Calculated properties

PET-OMAD-S (machine-learned potential) predicts that Pt5InGe (P4/mmm, No. 123) has a stiffness matrix element C44 of 77.36 GPa, an isotropic Poisson ratio (VRH) of 0.351, a longitudinal wave velocity of the polycrystalline aggregate of 4.131 km/s, a transverse wave speed c_T in a polycrystalline solid of 1.979 km/s and a Debye temperature (elastic) of 262.4 K.
MACE-MPA-0 (machine-learned potential) predicts that Sr2CdZnO2S2 (P3m1, No. 156) has a stiffness matrix element C44 of 24.77 GPa, an isotropic Poisson ratio (VRH) of 0.301, a longitudinal wave velocity of the polycrystalline aggregate of 4.514 km/s, a transverse wave speed c_T in a polycrystalline solid of 2.409 km/s and a Debye temperature (elastic) of 291.4 K.
HSE06 predicts that MgPd2Ga (Fm-3m, No. 225) has a stiffness matrix element C44 of 65.55 GPa and an isotropic Poisson ratio (VRH) of 0.385.
SevenNet-l3i5 (machine-learned potential) predicts that GeSnSTe (R3m, No. 160) has a stiffness matrix element C44 of 13.42 GPa, an isotropic Poisson ratio (VRH) of 0.306, a longitudinal wave velocity of the polycrystalline aggregate of 3.055 km/s, a transverse wave speed c_T in a polycrystalline solid of 1.617 km/s and a Debye temperature (elastic) of 178.7 K.
r²SCAN predicts that Cs3MnCl5 (I4/mcm, No. 140) has a stiffness matrix element C44 of 10.77 GPa, a maximum local spin moment of 4.386 Bohr magnetons, an isotropic Poisson ratio (VRH) of 0.261, a longitudinal wave velocity of the polycrystalline aggregate of 2.678 km/s, a transverse wave speed c_T in a polycrystalline solid of 1.522 km/s and a Debye temperature (elastic) of 153.6 K.
MACE-MPA-0 (machine-learned potential) predicts that NaLaPb2O6 (P4/mmm) has a stiffness matrix element C44 of 37.73 GPa, an isotropic Poisson ratio (VRH) of 0.317, a longitudinal wave velocity of the polycrystalline aggregate of 5.060 km/s, a transverse wave speed c_T in a polycrystalline solid of 2.618 km/s and a Debye temperature (elastic) of 351.3 K.
r²SCAN gives ZnLa2MnO6 (R-3, No. 148) a stiffness matrix element C44 of 65.96 GPa, a maximum local spin moment of 2.626 Bohr magnetons, an isotropic Poisson ratio (VRH) of 0.332, a longitudinal wave velocity of the polycrystalline aggregate of 6.159 km/s, a transverse wave speed c_T in a polycrystalline solid of 3.088 km/s and a Debye temperature (elastic) of 453.1 K.
MACE-MPA-0 (machine-learned potential) predicts that Fe5Sn7 (I4mm, No. 107) has a stiffness matrix element C44 of 35.84 GPa, an isotropic Poisson ratio (VRH) of 0.294, a longitudinal wave velocity of the polycrystalline aggregate of 4.037 km/s, a transverse wave speed c_T in a polycrystalline solid of 2.179 km/s and a Debye temperature (elastic) of 271.6 K.
PET-OMAD-S (machine-learned potential) gives CaSn2Bi2 (R-3m, No. 166) a stiffness matrix element C44 of 29.86 GPa, an isotropic Poisson ratio (VRH) of 0.274, a longitudinal wave velocity of the polycrystalline aggregate of 2.951 km/s, a transverse wave speed c_T in a polycrystalline solid of 1.646 km/s and a Debye temperature (elastic) of 172.7 K.
MACE-MPA-0 (machine-learned potential) gives Co2Cu (P-3m1, No. 164) a stiffness matrix element C44 of 72.54 GPa, an isotropic Poisson ratio (VRH) of 0.287, a longitudinal wave velocity of the polycrystalline aggregate of 5.740 km/s, a transverse wave speed c_T in a polycrystalline solid of 3.134 km/s and a Debye temperature (elastic) of 463.8 K.
SevenNet-0 (machine-learned potential) gives BaAu3Ni2 (P6/mmm, No. 191) a stiffness matrix element C44 of 25.92 GPa, an isotropic Poisson ratio (VRH) of 0.371, a longitudinal wave velocity of the polycrystalline aggregate of 3.612 km/s, a transverse wave speed c_T in a polycrystalline solid of 1.634 km/s and a Debye temperature (elastic) of 203.8 K.
GGA-PBEsol gives BeZn3S4 (P-43m, No. 215) a stiffness matrix element C44 of 54.31 GPa, an isotropic Poisson ratio (VRH) of 0.291, a longitudinal wave velocity of the polycrystalline aggregate of 5.953 km/s, a transverse wave speed c_T in a polycrystalline solid of 3.233 km/s and a Debye temperature (elastic) of 410.7 K.
SevenNet-l3i5 (machine-learned potential) gives CoNiCu2 (P-6m2) a stiffness matrix element C44 of 44.78 GPa, an isotropic Poisson ratio (VRH) of 0.356, a longitudinal wave velocity of the polycrystalline aggregate of 5.484 km/s, a transverse wave speed c_T in a polycrystalline solid of 2.592 km/s and a Debye temperature (elastic) of 386.0 K.
GFN1-xTB (tight binding) gives Ga6PAs5 (R3, No. 146) a stiffness matrix element C44 of 23.59 GPa, an isotropic Poisson ratio (VRH) of 0.274, an empirical-model Hv of 4.589 GPa, a longitudinal wave velocity of the polycrystalline aggregate of 4.506 km/s, a transverse wave speed c_T in a polycrystalline solid of 2.515 km/s and a Debye temperature (elastic) of 290.1 K.
MACE-MPA-0 (machine-learned potential) gives NiIn2S4 (nickel indium sulfide) (I-4, No. 82) a stiffness matrix element C44 of 19.29 GPa and an isotropic Poisson ratio (VRH) of 0.301.
MACE-MPA-0+D3(BJ) (machine-learned potential) predicts that SrNiH6 (R-3m, No. 166) has a stiffness matrix element C44 of 23.30 GPa, an isotropic Poisson ratio (VRH) of 0.279, a longitudinal wave velocity of the polycrystalline aggregate of 4.755 km/s, a transverse wave speed c_T in a polycrystalline solid of 2.635 km/s and a Debye temperature (elastic) of 418.3 K.